Calculated properties

Compound & System & Theory & Remark & Initial-state ΔBE(Zn 1s) vs. the Zn mean in the defect-free film [eV] & Initial-state Zn 1s core-level shift (CLS) from the same atom's binding energy in the pristine structure [eV] \\
\hline
InGaZnO$_4$ (amorphous, low density, 4.75 g/cm³) & Zn atom (bonded to 4 O; 3.31 Å from the defect) at interstitial H (charge +1; as a hydroxyl; nearest metals Ga at 2.4 Å, In at 2.6 Å, Zn at 2.8 Å, Ga at 3.2 Å and Zn at 3.3 Å) & DFT (r2SCAN) & not checked against measurements; a learned potential made the glass; without the cell's charged background, about 0.2 eV higher per unit of positive charge; with the core hole its sign may differ & 0.35 & 0.16 \\
amorphous mixed oxide of indium, gallium and zinc in the atomic proportions 1:1:4 & Zn atom (bonded to 4 O; 3.57 Å from the defect) at interstitial H (charge +1; as a hydroxyl; nearest metals Zn at 2.3 Å, Zn at 2.5 Å, Zn at 2.5 Å, In at 2.6 Å and Ga at 2.7 Å) & DFT (r2SCAN) & not checked against measurements; a learned potential made the glass; without the cell's charged background, about 0.2 eV higher per unit of positive charge; with the core hole its sign may differ & -0.04 & 0.04 \\
amorphous In-Ga-Zn oxide (In:Ga:Zn = 5:1:3) & Zn atom (bonded to 4 O; 3.39 Å from the defect) at interstitial H (charge -1; as a hydroxyl; nearest metals Zn at 2.4 Å, Zn at 2.4 Å, In at 2.7 Å, In at 2.7 Å and Ga at 2.7 Å) & DFT (r2SCAN) & not checked against measurements; a learned potential made the glass; it may ionize in a larger cell; metals trap two of the electrons, and in HSE06 such forms are almost never as stable as charge +1; without the cell's charged background, about 0.2 eV higher per unit of positive charge; with the core hole its sign may differ & 0.37 & 0.18 \\
amorphous mixed oxide of indium, gallium and zinc in the atomic proportions 1:1:2 & Zn atom (bonded to 4 O; 3.29 Å from the defect) at an O vacancy holding two H (charge 0; as two H on metals; the missing O was bonded to 2 In and 2 Zn; nearest metals Zn at 2.1 Å, Zn at 2.2 Å, In at 2.2 Å, In at 2.5 Å and Zn at 3.5 Å) & DFT (r2SCAN) & not checked against measurements; a learned potential made the glass; with the core hole its sign may differ & 0.19 & -0.10 \\
amorphous In-Zn oxide (In:Zn = 1:1) & Zn atom (bonded to 4 O; 2.24 Å from the defect) at interstitial H (charge +1; as a hydroxyl; nearest metals Zn at 2.2 Å, Zn at 2.4 Å, Zn at 2.5 Å, In at 2.6 Å and In at 2.7 Å) & DFT (r2SCAN) & not checked against measurements; a learned potential made the glass; includes a lasting rearrangement of the glass; without the cell's charged background, about 0.2 eV higher per unit of positive charge; with the core hole its sign may differ & 0.10 & 0.11 \\
amorphous In-Zn oxide (In:Zn = 1:3) & Zn atom (bonded to 4 O; 3.68 Å from the defect) at an O vacancy (charge +2; the missing O was bonded to 1 In and 3 Zn; nearest metals Zn at 2.0 Å, Zn at 2.3 Å, In at 2.6 Å, Zn at 2.7 Å and Zn at 3.3 Å) & DFT (r2SCAN) & not checked against measurements; a learned potential made the glass; without the cell's charged background, about 0.2 eV higher per unit of positive charge; with the core hole its sign may differ & -0.01 & -0.10 \\